First-principles data

r²SCAN predicts that TlNa$_{3}$O$_{2}$ (#62) has a wavenumber of the most intense Raman band of 73 cm^-1, a % of total integrated Raman intensity in the dominant peak of 13, a scattering efficiency per unit path length and solid angle of the strongest Raman peak of 72 ×10⁻⁹ per cm per sr, a Raman scattering efficiency integrated over the whole spectrum of 540 ×10⁻⁹ per cm per sr and a ⟨ε$_{∞}$⟩ of 4.48.
r2SCAN + spin-orbit coupling gives holes in Cs$_{2}$TeOF$_{4}$ (#63) (remark: The holes are so heavy that they may hop rather than move in bands, which the calculation assumes) a 300 K Seebeck coefficient when doped to 1e+18 carriers per cubic centimeter of 844 μV K⁻¹, a 300 K Seebeck coefficient when doped to 1e+19 carriers per cubic centimeter of 646 μV K⁻¹, a 300 K Seebeck coefficient when doped to 1e+20 carriers per cubic centimeter of 448 μV K⁻¹ and a 300 K Seebeck coefficient when doped to 1e+21 carriers per cubic centimeter of 252 μV K⁻¹.